DFT results

According to r2SCAN, an O atom (of a hydroxyl; neighbours Zn at 1.98 Å (which has 3 O), In at 2.18 Å (5 O), Zn at 2.21 Å (5 O); H at 1.012 Å; 1.01 Å from the defect) at an O vacancy holding two H (charge +2; as one H on metal and a hydroxyl; the missing O was bonded to 1 In and 3 Zn; nearest metals Zn at 1.9 Å, Zn at 1.9 Å, In at 2.4 Å, Zn at 2.5 Å and Zn at 3.0 Å) in amorphous In-Zn oxide (In:Zn = 1:3) (remark: not checked against measurements; a learned potential made the glass; without the cell's charged background, about 0.2 eV higher per unit of positive charge; with the core hole its sign may differ) has an O 1s XPS binding energy shift (initial-state approximation) referenced to the mean of all O sites in the defect-free film of 0.66 eV and an initial-state ΔBE(O 1s) vs. the same atom without the defect of 0.84 eV.
At the r2SCAN level, an O atom (neighbours Zn at 1.92 Å (which has 3 O), Ga at 1.95 Å (3 O), Zn at 2.03 Å (4 O), In at 2.33 Å (6 O); 2.22 Å from the defect) at an O vacancy holding one H (charge -1; as H on metal; the missing O was bonded to 2 In, 1 Ga and 1 Zn; nearest metals In at 2.0 Å, Zn at 2.0 Å, Ga at 2.5 Å, In at 2.6 Å and Zn at 3.1 Å) in amorphous 1:3:6 indium-gallium-zinc oxide (remark: not checked against measurements; a learned potential made the glass; the structure isn't a minimum in HSE06; metals trap two of the electrons, and in HSE06 such forms are almost never as stable as charge +1; includes a lasting rearrangement of the glass; without the cell's charged background, about 0.2 eV higher per unit of positive charge; with the core hole its sign may differ) shows an O 1s XPS binding energy shift (initial-state approximation) referenced to the mean of all O sites in the defect-free film of -0.07 eV and an initial-state ΔBE(O 1s) vs. the same atom without the defect of 0.49 eV.
At the r2SCAN level, an O atom (bonded to 2 In and 1 Ga; 3.58 Å from the defect) at an O vacancy (charge 0; the missing O was bonded to 1 In and 2 Ga; nearest metals In at 1.6 Å, Ga at 1.7 Å, Ga at 2.1 Å, Ga at 3.5 Å and Ga at 3.7 Å) in amorphous 1:2:1 indium-gallium-zinc oxide (remark: not checked against measurements; a learned potential made the glass; with the core hole its sign may differ) shows an O 1s XPS binding energy shift (initial-state approximation) referenced to the mean of all O sites in the defect-free film of -0.58 eV and an initial-state ΔBE(O 1s) vs. the same atom without the defect of -0.30 eV.
At the r2SCAN level, an O atom (bonded to 1 In, 1 Ga and 1 Zn; 3.08 Å from the defect) at interstitial H (charge -1; as H on metal; nearest metals Zn at 1.5 Å, Ga at 2.1 Å, In at 2.6 Å, In at 3.2 Å and Ga at 3.5 Å) in amorphous 2:1:1 indium-gallium-zinc oxide (remark: not checked against measurements; a learned potential made the glass; usually not the lowest form at this charge; without the cell's charged background, about 0.2 eV higher per unit of positive charge; with the core hole its sign may differ) shows an O 1s XPS binding energy shift (initial-state approximation) referenced to the mean of all O sites in the defect-free film of 0.12 eV and an initial-state ΔBE(O 1s) vs. the same atom without the defect of -0.12 eV.
At the r2SCAN level, an O atom (bonded to 4 Zn; 2.42 Å from the defect) at interstitial H (charge -1; as H on metal; nearest metals In at 1.8 Å, Zn at 1.9 Å, In at 2.5 Å, In at 2.8 Å and Zn at 2.8 Å) in amorphous In-Zn oxide (In:Zn = 1:1) (remark: not checked against measurements; a learned potential made the glass; usually not the lowest form at this charge; without the cell's charged background, about 0.2 eV higher per unit of positive charge; with the core hole its sign may differ) shows an O 1s XPS binding energy shift (initial-state approximation) referenced to the mean of all O sites in the defect-free film of -0.07 eV and an initial-state ΔBE(O 1s) vs. the same atom without the defect of 0.17 eV.
At the r2SCAN level, an O atom (bonded to 1 In, 1 Ga and 1 Zn; 3.46 Å from the defect) at interstitial H (charge -1; as H on metal; nearest metals In at 1.8 Å, In at 1.9 Å, Zn at 2.6 Å, Ga at 2.8 Å and In at 3.4 Å) in amorphous InGaZnO4 of low density (5.24 g/cm³) (remark: not checked against measurements; a learned potential made the glass; usually not the lowest form at this charge; includes a lasting rearrangement of the glass; without the cell's charged background, about 0.2 eV higher per unit of positive charge; with the core hole its sign may differ) shows an O 1s XPS binding energy shift (initial-state approximation) referenced to the mean of all O sites in the defect-free film of -0.36 eV and an initial-state ΔBE(O 1s) vs. the same atom without the defect of -0.01 eV.
According to r2SCAN, an O atom (bonded to 3 In and 1 Ga; 2.98 Å from the defect) at interstitial H (charge -1; as H on metal; nearest metals Ga at 1.7 Å, In at 1.9 Å, Zn at 2.2 Å, Ga at 3.0 Å and In at 3.4 Å) in amorphous 3:1:2 indium-gallium-zinc oxide (remark: not checked against measurements; a learned potential made the glass; the structure isn't a minimum in HSE06; usually not the lowest form at this charge; without the cell's charged background, about 0.2 eV higher per unit of positive charge; with the core hole its sign may differ) has an O 1s XPS binding energy shift (initial-state approximation) referenced to the mean of all O sites in the defect-free film of 0.54 eV and an initial-state ΔBE(O 1s) vs. the same atom without the defect of -0.03 eV.
According to r2SCAN, an O atom (neighbours In at 2.04 Å (which has 5 O), In at 2.14 Å (5 O), In at 2.18 Å (5 O), In at 2.19 Å (6 O); 3.24 Å from the defect) at an O vacancy holding one H (charge +1; as H on metal; the missing O was bonded to 3 In; nearest metals In at 2.0 Å, In at 2.2 Å, In at 2.5 Å, In at 3.2 Å and In at 3.7 Å) in am-In2O3 (remark: not checked against measurements; a learned potential made the glass; without the cell's charged background, about 0.2 eV higher per unit of positive charge; with the core hole its sign may differ) has an O 1s XPS binding energy shift (initial-state approximation) referenced to the mean of all O sites in the defect-free film of 0.34 eV and an initial-state ΔBE(O 1s) vs. the same atom without the defect of 0.20 eV.
According to r2SCAN, an O atom (neighbours Ga at 1.87 Å (which has 4 O), Zn at 2.02 Å (4 O), Zn at 2.08 Å (4 O), Zn at 2.31 Å (4 O); 2.75 Å from the defect) at an O vacancy holding one H (charge +1; as H on metal; the missing O was bonded to 2 Ga and 1 Zn; nearest metals Zn at 1.9 Å, Ga at 1.9 Å, Ga at 1.9 Å, Ga at 3.2 Å and Ga at 3.4 Å) in amorphous 1:1:4 indium-gallium-zinc oxide (remark: not checked against measurements; a learned potential made the glass; without the cell's charged background, about 0.2 eV higher per unit of positive charge; with the core hole its sign may differ) has an O 1s XPS binding energy shift (initial-state approximation) referenced to the mean of all O sites in the defect-free film of 0.34 eV and an initial-state ΔBE(O 1s) vs. the same atom without the defect of 0.61 eV.
At the r2SCAN level, an O atom (bonded to 1 In, 1 Ga and 1 Zn; 2.83 Å from the defect) at an O vacancy holding one H (charge -1; as H on metal; the missing O was bonded to 2 In, 1 Ga and 1 Zn; nearest metals Zn at 1.9 Å, In at 2.0 Å, In at 2.5 Å, Ga at 2.6 Å and Zn at 3.2 Å) in amorphous 2:1:2 indium-gallium-zinc oxide (remark: not checked against measurements; a learned potential made the glass; metals trap two of the electrons, and in HSE06 such forms are almost never as stable as charge +1; without the cell's charged background, about 0.2 eV higher per unit of positive charge; with the core hole its sign may differ) shows an O 1s XPS binding energy shift (initial-state approximation) referenced to the mean of all O sites in the defect-free film of -0.08 eV and an initial-state ΔBE(O 1s) vs. the same atom without the defect of 0.26 eV.
At the r2SCAN level, an O atom (bonded to 2 In and 1 Ga; 3.16 Å from the defect) at an O vacancy (charge +2; the missing O was bonded to 2 In and 2 Ga; nearest metals Ga at 2.0 Å, In at 2.4 Å, In at 3.0 Å, Ga at 3.1 Å and In at 3.3 Å) in In-Ga-O in the amorphous phase (In:Ga at. ratio 1:5) (remark: not checked against measurements; a learned potential made the glass; includes a lasting rearrangement of the glass; without the cell's charged background, about 0.2 eV higher per unit of positive charge; with the core hole its sign may differ) shows an O 1s XPS binding energy shift (initial-state approximation) referenced to the mean of all O sites in the defect-free film of -0.27 eV and an initial-state ΔBE(O 1s) vs. the same atom without the defect of 0.38 eV.
According to r2SCAN, an O atom (bonded to 2 In and 1 Ga; 2.75 Å from the defect) at interstitial H (charge -1; as a hydroxyl; nearest metals In at 2.5 Å, Zn at 2.7 Å, In at 2.7 Å, In at 2.8 Å and Zn at 3.1 Å) in amorphous 3:1:1 indium-gallium-zinc oxide (remark: not checked against measurements; a learned potential made the glass; it may ionize in a larger cell; metals trap two of the electrons, and in HSE06 such forms are almost never as stable as charge +1; without the cell's charged background, about 0.2 eV higher per unit of positive charge; with the core hole its sign may differ) has an O 1s XPS binding energy shift (initial-state approximation) referenced to the mean of all O sites in the defect-free film of -0.02 eV and an initial-state ΔBE(O 1s) vs. the same atom without the defect of 0.01 eV.
At the r2SCAN level, an O atom (bonded to 1 In, 2 Ga and 1 Zn; to 1 In and 2 Zn without the defect; 2.57 Å from the defect) at interstitial H (charge -1; as H on metal; nearest metals Zn at 1.6 Å, In at 2.0 Å, In at 3.3 Å, Ga at 3.4 Å and In at 3.6 Å) in amorphous 2:2:1 indium-gallium-zinc oxide (remark: not checked against measurements; a learned potential made the glass; usually not the lowest form at this charge; includes a lasting rearrangement of the glass; without the cell's charged background, about 0.2 eV higher per unit of positive charge; with the core hole its sign may differ) shows an O 1s XPS binding energy shift (initial-state approximation) referenced to the mean of all O sites in the defect-free film of -0.40 eV and an initial-state ΔBE(O 1s) vs. the same atom without the defect of -0.05 eV.
At the r2SCAN level, an O atom (neighbours Ga at 1.81 Å (which has 4 O), Zn at 1.93 Å (4 O), In at 2.08 Å (5 O); 2.86 Å from the defect) at an O vacancy holding one H (charge +1; as H on metal; the missing O was bonded to 2 In, 1 Ga and 1 Zn; nearest metals Ga at 2.0 Å, In at 2.3 Å, In at 2.5 Å, Zn at 2.5 Å and In at 3.4 Å) in amorphous 5:1:3 indium-gallium-zinc oxide (remark: not checked against measurements; a learned potential made the glass; without the cell's charged background, about 0.2 eV higher per unit of positive charge; with the core hole its sign may differ) shows an O 1s XPS binding energy shift (initial-state approximation) referenced to the mean of all O sites in the defect-free film of 0.22 eV and an initial-state ΔBE(O 1s) vs. the same atom without the defect of -0.41 eV.
According to r2SCAN, an O atom (bonded to 2 In and 1 Ga; 2.78 Å from the defect) at an O vacancy (charge 0; the missing O was bonded to 4 In; nearest metals In at 1.9 Å, In at 2.1 Å, In at 2.2 Å, Ga at 3.3 Å and In at 3.6 Å) in In-Ga-O in the amorphous phase (In:Ga at. ratio 1:2) (remark: not checked against measurements; a learned potential made the glass; with the core hole its sign may differ) has an O 1s XPS binding energy shift (initial-state approximation) referenced to the mean of all O sites in the defect-free film of 0.21 eV and an initial-state ΔBE(O 1s) vs. the same atom without the defect of 0.23 eV.
According to r2SCAN, an O atom (bonded to 3 In; 3.45 Å from the defect) at an O vacancy (charge 0; the missing O was bonded to 3 In; nearest metals In at 1.5 Å, In at 1.9 Å, In at 2.6 Å, In at 3.0 Å and In at 3.5 Å) in amorphous 10:1:1 indium-gallium-zinc oxide (remark: not checked against measurements; a learned potential made the glass; with the core hole its sign may differ) has an O 1s XPS binding energy shift (initial-state approximation) referenced to the mean of all O sites in the defect-free film of 0.17 eV and an initial-state ΔBE(O 1s) vs. the same atom without the defect of 0.14 eV.
At the r2SCAN level, an O atom (bonded to 4 Zn; 3.30 Å from the defect) at interstitial H (charge +1; as a hydroxyl; nearest metals Zn at 2.6 Å, Ga at 2.7 Å, Zn at 2.8 Å, Zn at 2.8 Å and In at 2.9 Å) in amorphous 5:1:6 indium-gallium-zinc oxide (remark: not checked against measurements; a learned potential made the glass; without the cell's charged background, about 0.2 eV higher per unit of positive charge; with the core hole its sign may differ) shows an O 1s XPS binding energy shift (initial-state approximation) referenced to the mean of all O sites in the defect-free film of -0.02 eV and an initial-state ΔBE(O 1s) vs. the same atom without the defect of -0.01 eV.
According to r2SCAN, an O atom (bonded to 4 Zn; 3.23 Å from the defect) at an O vacancy (charge +2; the missing O was bonded to 1 Ga and 3 Zn; nearest metals Zn at 2.3 Å, Zn at 2.4 Å, Ga at 2.7 Å, Zn at 2.7 Å and Zn at 3.2 Å) in amorphous Ga-Zn oxide (Ga:Zn = 1:5) (remark: not checked against measurements; a learned potential made the glass; without the cell's charged background, about 0.2 eV higher per unit of positive charge; with the core hole its sign may differ) has an O 1s XPS binding energy shift (initial-state approximation) referenced to the mean of all O sites in the defect-free film of -0.04 eV and an initial-state ΔBE(O 1s) vs. the same atom without the defect of 0.16 eV.
At the r2SCAN level, an O atom (bonded to 2 In and 2 Zn; 3.65 Å from the defect) at an O vacancy (charge +2; the missing O was bonded to 1 In, 1 Ga and 2 Zn; nearest metals Zn at 2.1 Å, Zn at 2.1 Å, In at 2.4 Å, Ga at 2.6 Å and In at 3.0 Å) in amorphous 2:1:3 indium-gallium-zinc oxide (remark: not checked against measurements; a learned potential made the glass; without the cell's charged background, about 0.2 eV higher per unit of positive charge; with the core hole its sign may differ) shows an O 1s XPS binding energy shift (initial-state approximation) referenced to the mean of all O sites in the defect-free film of -0.25 eV and an initial-state ΔBE(O 1s) vs. the same atom without the defect of -0.19 eV.
At the r2SCAN level, an O atom (bonded to 2 In and 1 Ga; to 3 In and 1 Ga without the defect; 1.78 Å from the defect) at interstitial H (charge +1; as a hydroxyl; nearest metals Ga at 2.5 Å, Ga at 2.6 Å, Ga at 2.6 Å, In at 2.8 Å and In at 2.9 Å) in In-Ga-O in the amorphous phase (In:Ga at. ratio 2:1) (remark: not checked against measurements; a learned potential made the glass; without the cell's charged background, about 0.2 eV higher per unit of positive charge; with the core hole its sign may differ) shows an O 1s XPS binding energy shift (initial-state approximation) referenced to the mean of all O sites in the defect-free film of 0.15 eV and an initial-state ΔBE(O 1s) vs. the same atom without the defect of -0.34 eV.
According to r2SCAN, an O atom (neighbours Ga at 1.92 Å (which has 4 O), Ga at 1.96 Å (5 O), Zn at 1.99 Å (4 O), In at 2.27 Å (6 O)) in amorphous In-Ga-Zn oxide (In:Ga:Zn = 4:1:1) (defect-free, quenched sample 4) (remark: not checked against measurements; a learned potential made the glass) has an O 1s XPS binding energy shift (initial-state approximation) referenced to the mean of all O sites in the defect-free film of 0.46 eV.
According to r2SCAN, an O atom (bonded to 1 In and 2 Ga; 3.70 Å from the defect) at interstitial H (charge -1; as H on metal; nearest metals Ga at 1.6 Å, In at 1.9 Å, Ga at 2.7 Å, In at 2.9 Å and Ga at 3.0 Å) in In-Ga-O in the amorphous phase (In:Ga at. ratio 1:1) (remark: not checked against measurements; a learned potential made the glass; usually not the lowest form at this charge; without the cell's charged background, about 0.2 eV higher per unit of positive charge; with the core hole its sign may differ) has an O 1s XPS binding energy shift (initial-state approximation) referenced to the mean of all O sites in the defect-free film of -0.16 eV and an initial-state ΔBE(O 1s) vs. the same atom without the defect of 0.12 eV.
According to r2SCAN, an O atom (bonded to 1 In and 2 Ga; 3.28 Å from the defect) at interstitial H (charge -1; as H on metal; nearest metals Ga at 1.6 Å, Ga at 2.4 Å, Zn at 2.4 Å, Ga at 2.8 Å and Zn at 2.9 Å) in amorphous In-Ga-Zn oxide (In:Ga:Zn = 1:3:2) (remark: not checked against measurements; a learned potential made the glass; usually not the lowest form at this charge; includes a lasting rearrangement of the glass; without the cell's charged background, about 0.2 eV higher per unit of positive charge; with the core hole its sign may differ) has an O 1s XPS binding energy shift (initial-state approximation) referenced to the mean of all O sites in the defect-free film of -0.58 eV and an initial-state ΔBE(O 1s) vs. the same atom without the defect of -0.05 eV.
At the r2SCAN level, an O atom (of a hydroxyl; neighbours Ga at 1.91 Å (which has 4 O), In at 2.22 Å (6 O), In at 2.27 Å (6 O); H at 0.994 Å; 0.99 Å from the defect) at interstitial H (charge +1; as a hydroxyl; nearest metals Ga at 2.3 Å, In at 2.6 Å, In at 2.8 Å, In at 3.0 Å and In at 3.0 Å) in In-Ga-O in the amorphous phase (In:Ga at. ratio 3:1) (remark: not checked against measurements; a learned potential made the glass; without the cell's charged background, about 0.2 eV higher per unit of positive charge; with the core hole its sign may differ) shows an O 1s XPS binding energy shift (initial-state approximation) referenced to the mean of all O sites in the defect-free film of 0.59 eV and an initial-state ΔBE(O 1s) vs. the same atom without the defect of 0.87 eV.
According to r2SCAN, an O atom (bonded to 4 Zn; 3.05 Å from the defect) at an O vacancy holding two H (charge 0; as two H on metals; the missing O was bonded to 4 In; nearest metals In at 2.3 Å, In at 2.6 Å, In at 2.6 Å, In at 2.8 Å and Zn at 3.0 Å) in In-Zn-O in the amorphous phase (In:Zn at. ratio 1:2) (remark: not checked against measurements; a learned potential made the glass; with the core hole its sign may differ) has an O 1s XPS binding energy shift (initial-state approximation) referenced to the mean of all O sites in the defect-free film of -0.15 eV and an initial-state ΔBE(O 1s) vs. the same atom without the defect of -0.33 eV.
At the r2SCAN level, an O atom (bonded to 3 Ga; 3.57 Å from the defect) at an O vacancy holding one H (charge -1; as H on metal; the missing O was bonded to 3 Ga; nearest metals Ga at 1.1 Å, Ga at 1.6 Å, Ga at 2.5 Å, Ga at 3.1 Å and Ga at 3.4 Å) in amorphous Ga2O3 (remark: not checked against measurements; a learned potential made the glass; metals trap two of the electrons, and in HSE06 such forms are almost never as stable as charge +1; without the cell's charged background, about 0.2 eV higher per unit of positive charge; with the core hole its sign may differ) shows an O 1s XPS binding energy shift (initial-state approximation) referenced to the mean of all O sites in the defect-free film of 0.10 eV and an initial-state ΔBE(O 1s) vs. the same atom without the defect of 0.10 eV.
At the r2SCAN level, an O atom (bonded to 1 Ga and 3 Zn; 2.61 Å from the defect) at an O vacancy holding one H (charge +1; as H on metal; the missing O was bonded to 1 Ga and 3 Zn; nearest metals Ga at 1.8 Å, Zn at 1.9 Å, Zn at 2.4 Å, Zn at 3.0 Å and Zn at 3.2 Å) in Ga-Zn-O in the amorphous phase (Ga:Zn at. ratio 1:2) (remark: not checked against measurements; a learned potential made the glass; without the cell's charged background, about 0.2 eV higher per unit of positive charge; with the core hole its sign may differ) shows an O 1s XPS binding energy shift (initial-state approximation) referenced to the mean of all O sites in the defect-free film of 0.35 eV and an initial-state ΔBE(O 1s) vs. the same atom without the defect of 0.18 eV.
At the r2SCAN level, an O atom (bonded to 1 In, 1 Ga and 1 Zn; 2.49 Å from the defect) at an O vacancy holding one H (charge +1; as H on metal; the missing O was bonded to 1 In, 1 Ga and 1 Zn; nearest metals Ga at 1.6 Å, In at 2.1 Å, Zn at 2.4 Å, Zn at 3.2 Å and Zn at 3.3 Å) in amorphous 1:1:2 indium-gallium-zinc oxide (remark: not checked against measurements; a learned potential made the glass; without the cell's charged background, about 0.2 eV higher per unit of positive charge; with the core hole its sign may differ) shows an O 1s XPS binding energy shift (initial-state approximation) referenced to the mean of all O sites in the defect-free film of 0.18 eV and an initial-state ΔBE(O 1s) vs. the same atom without the defect of 0.51 eV.
At the r2SCAN level, an O atom (bonded to 1 Ga and 2 Zn; 2.38 Å from the defect) at interstitial H (charge -1; as H on metal; nearest metals Ga at 1.6 Å, Ga at 2.1 Å, Ga at 2.9 Å, Zn at 3.1 Å and Zn at 3.2 Å) in Ga-Zn-O in the amorphous phase (Ga:Zn at. ratio 2:1) (remark: not checked against measurements; a learned potential made the glass; usually not the lowest form at this charge; includes a lasting rearrangement of the glass; without the cell's charged background, about 0.2 eV higher per unit of positive charge; with the core hole its sign may differ) shows an O 1s XPS binding energy shift (initial-state approximation) referenced to the mean of all O sites in the defect-free film of -0.37 eV and an initial-state ΔBE(O 1s) vs. the same atom without the defect of -0.20 eV.